Computed values

compound	space group	system	functional	remark	result
Cd2BiSbO6	R-3	-	r²SCAN+D3(BJ)	-	m<sub>h</sub>* (harmonic average over directions) 1.004 mₑ
strontium calcium oxide SrCaO<sub>2</sub>	Pnma	-	r2SCAN	doubtful	m<sub>h</sub>* (harmonic average over directions) 1.393 mₑ
YAgOS	R-3m	-	PBEsol	-	m<sub>h</sub>* (harmonic average over directions) 1.324 mₑ; polycrystalline shear modulus in the Voigt-Reuss-Hill approximation 45.30 GPa; E<sub>Hill</sub> 119.4 GPa; c<sub>11</sub> 162.1 GPa; c<sub>12</sub> 88.77 GPa
cesium osmium fluoride CsOsF<sub>6</sub>	R-3m	-	r2SCAN	doubtful	m<sub>h</sub>* (harmonic average over directions) 8.638 mₑ
CuAuZnSiSe4	I-4	-	r2SCAN	-	m<sub>h</sub>* (harmonic average over directions) 0.254 mₑ
Mg3Cd3Se2Te4	P3m1	-	r2SCAN	-	m<sub>h</sub>* (harmonic average over directions) 0.368 mₑ
magnesium zinc selenide MgZnSe<sub>2</sub>	I-42d	-	LDA	-	m<sub>h</sub>* (harmonic average over directions) 0.336 mₑ
As<sub>2</sub>Te<sub>5</sub>	Fdd2	-	PBEsol	doubtful: the gap is so narrow that the bands may be inverted	m<sub>h</sub>* (harmonic average over directions) 0.319 mₑ
Au<sub>3</sub>NbSe<sub>3</sub>Te	R3m	-	PBEsol	-	m<sub>h</sub>* (harmonic average over directions) 0.360 mₑ; polycrystalline shear modulus in the Voigt-Reuss-Hill approximation 18.59 GPa; E<sub>Hill</sub> 47.38 GPa; c<sub>11</sub> 62.01 GPa; c<sub>12</sub> 22.22 GPa
Cd<sub>4</sub>MgSeTe<sub>4</sub>	I-4m2	-	LDA	-	m<sub>h</sub>* (harmonic average over directions) 0.194 mₑ
francium potassium bromide FrKBr<sub>2</sub>	R-3m	-	PBEsol	-	m<sub>h</sub>* (harmonic average over directions) 1.243 mₑ; polycrystalline shear modulus in the Voigt-Reuss-Hill approximation 6.37 GPa; E<sub>Hill</sub> 16.49 GPa; c<sub>11</sub> 20.49 GPa; c<sub>12</sub> 7.53 GPa
lead cadmium sulfide PbCd<sub>3</sub>S<sub>4</sub>	Cm	-	LDA	-	m<sub>h</sub>* (harmonic average over directions) 0.697 mₑ
ErSBr	Pmmn	-	HSE06+D3(BJ)	-	m<sub>h</sub>* (harmonic average over directions) 0.447 mₑ; largest atomic spin magnetic moment 2.992 μB
Ag2ThBr6	P-31m	-	optB88-vdW	doubtful	m<sub>h</sub>* (harmonic average over directions) 1.246 mₑ
InPS<sub>2</sub>Se<sub>2</sub>	C2	-	r2SCAN	-	m<sub>h</sub>* (harmonic average over directions) 0.751 mₑ
Al3InO4Cl4	Fmm2	-	HLE17	doubtful	m<sub>h</sub>* (harmonic average over directions) 3.253 mₑ
barium palladium oxide BaPdO<sub>3</sub>	P6<sub>3</sub>mc	-	PBEsol	doubtful	m<sub>h</sub>* (harmonic average over directions) 3.166 mₑ
intermetallic LiTiPdIn	F-43m	-	AM05	-	m<sub>h</sub>* (harmonic average over directions) 1.021 mₑ
LuRhF6	R-3	-	WC	doubtful	m<sub>h</sub>* (harmonic average over directions) 4.437 mₑ
magnesium hafnium oxide Mg<sub>6</sub>HfO<sub>8</sub>	Fm-3m	-	PBEsol	doubtful	m<sub>h</sub>* (harmonic average over directions) 1.916 mₑ
Ca<sub>4</sub>SbTe<sub>2</sub>Cl	I4/mmm	-	mBEEF	-	m<sub>h</sub>* (harmonic average over directions) 0.709 mₑ
K<sub>2</sub>CaZnSTe<sub>2</sub>	Cm	-	TM	-	m<sub>h</sub>* (harmonic average over directions) 0.772 mₑ
AuSbO<sub>2</sub>	P2<sub>1</sub>/m	-	LDA	-	m<sub>h</sub>* (harmonic average over directions) 1.117 mₑ; ω<sub>max</sub>(Γ) of the simulation cell 615.2 cm-1
CsNaCl2	P4/nmm	-	PBEsol	doubtful	m<sub>h</sub>* (harmonic average over directions) 1.668 mₑ
KZn2BSe3Cl2	R32	-	PBEsol	-	m<sub>h</sub>* (harmonic average over directions) 0.542 mₑ
BaLi<sub>2</sub>HfSe<sub>3</sub>S	Cm	-	PBEsol	-	m<sub>h</sub>* (harmonic average over directions) 0.773 mₑ; polycrystalline shear modulus in the Voigt-Reuss-Hill approximation 13.35 GPa; E<sub>Hill</sub> 35.53 GPa; ν<sub>VRH</sub> 0.331; longitudinal sound velocity v<sub>l</sub> (polycrystalline) 3.283 km s⁻¹
BaHBr<sub>2</sub>	P2/m	-	r²SCAN+D4	doubtful	m<sub>h</sub>* (harmonic average over directions) 0.965 mₑ
PbMg3SSe3	Pmm2	-	GLLB-SC	doubtful	m<sub>h</sub>* (harmonic average over directions) 0.640 mₑ
scandium aluminum gallium nitride Sc<sub>3</sub>Al<sub>2</sub>GaN<sub>6</sub>	P3m1	-	r²SCAN+D3(BJ)	-	m<sub>h</sub>* (harmonic average over directions) 3.772 mₑ
gold bromide AuBr	I4<sub>1</sub>/amd	fixed AuCl cell	GLLB-SC	-	m<sub>h</sub>* (harmonic average over directions) 0.367 mₑ
ScInN2	P4mm	-	LMBJ	-	m<sub>h</sub>* (harmonic average over directions) 0.737 mₑ
potassium barium iodide KBaI<sub>3</sub>	Cmcm	-	PBEsol	-	m<sub>h</sub>* (harmonic average over directions) 1.136 mₑ; ω<sub>max</sub>(Γ) of the simulation cell 113.3 cm-1